Calculated properties

| Formula | Space group | Functional | Remark | Result |
|---|---|---|---|---|
| CaPd2In7 | I4/mmm | r2SCAN | - | 4d orbital population per Pd atom (occupied states) 9.3; occupied Pd 4d band center relative to the Fermi level -3.45 eV; 5s orbital population per In atom (occupied states) 1.2; occupied In 5s band center relative to the Fermi level -5.48 eV; 5p orbital population per In atom (occupied states) 2.0; occupied In 5p band center relative to the Fermi level -3.04 eV |
| Li2PmSmSe4 | P2/m, monoclinic | HSE06 | 4f levels left out | calculated Eg (direct) 2.16 eV |
| CsMgTiF6 | Imma | r²SCAN+U | - | mean Bader atomic volume of cesium 37.9 Å³; mean Bader atomic volume of magnesium 4.4 Å³; mean Bader atomic volume of titanium 8.0 Å³; mean Bader atomic volume of fluorine 15.2 Å³ |
| BaSrPtAu | P3m1, trigonal | r2SCAN | - | average net Bader charge per Ba atom 1.18 e; average net Bader charge per Sr atom 1.32 e; average net Bader charge per Pt atom -1.39 e; average net Bader charge per Au atom -1.11 e |
| K6PbI8 | Fm-3m, cubic | r²SCAN+rVV10 | - | formation energy -1.50 eV atom⁻¹ |
| MoFeRuZn | F-43m | r2SCAN | - | modulus of rigidity 61.8 GPa; Young's modulus 168 GPa; Poisson's ratio σ 0.36; mass density 9.69 g/cc; K 202 GPa; Ranganathan–Ostoja-Starzewski anisotropy index 3.6 |
| V6(P3O10)(P2O7)2 | P2_1/m, monoclinic | r²SCAN+U | - | average net Bader charge per V atom 1.69 e; average net Bader charge per P atom 3.89 e; average net Bader charge per O atom -1.56 e |
| PtCu2Au | Pmmm, orthorhombic | r2SCAN | - | mean Bader atomic volume of platinum 17.3 Å³; mean Bader atomic volume of copper 10.5 Å³; mean Bader atomic volume of gold 17.6 Å³ |